We ran GGA-PBEsol on Cu solute substituting for Pt at the 60° dislocation with Burgers vector 1/2⟨110⟩ in Pt (platinum) (Fm-3m) (1/2⟨110⟩(111) slip system, dislocation line along ⟨110⟩, one defect every 8.3 Å along the dislocation) and found that its distance from Cu to its nearest atom (in the bulk) is 2.73 Å and its Löwdin charge of Cu (in the bulk) is 0.50 e.
We ran r²SCAN on Cu on Si's site at the C core of the 90° Shockley partial in SiC (F-43m) (Burgers vector 1/6⟨112⟩, line along ⟨110⟩, glide plane (111), core structure: glide set, with the double-period reconstruction, one defect per 12.3 Å of line) and found that its distance from Cu to its nearest atom (at the core, charge 0) is 1.93 Å, its Löwdin charge of Cu (at the core, charge 0) is 1.01 e, its Hirshfeld moment of Cu (at the core, charge 0) is 0.06 μB, its distance of its best site from the core's centre (charge 0) is 0.9 Å and its excess Voronoi volume of its best site in the clean core (charge 0) is 5.1 %.
When Cu_Ga substitutional defect in the Ga core of a pure-edge Lomer dislocation in GaP (gallium(III) phosphide) (F-43m) (Burgers vector 1/2⟨110⟩, line along ⟨110⟩, glide plane (001), core structure: 5/7 ring, one defect per 15.4 Å of line) is calculated with r²SCAN (remark: the crystal between the cell's cores is strongly sheared), the distance from Cu to its nearest atom (in the bulk, charge -2) is 2.26 Å and the Löwdin charge of Cu (in the bulk, charge -2) is 0.78 e.
We ran r²SCAN on interstitial Cu at the core of the 30° Shockley partial dislocation with Zn core atoms in ZnSe (zinc(II) selenide) (F-43m) (Burgers vector 1/6⟨112⟩, line along ⟨110⟩, glide plane (111), core structure: glide set, unreconstructed, one defect per 16.0 Å of line) and found that its distance from Cu to its nearest atom (at the core, charge +1) is 2.44 Å, its Löwdin charge of Cu (at the core, charge +1) is 0.59 e, its distance of its best site from the core's centre (charge +1) is 8.6 Å and its excess Voronoi volume of its best site in the clean core (charge +1) is 1.5 %.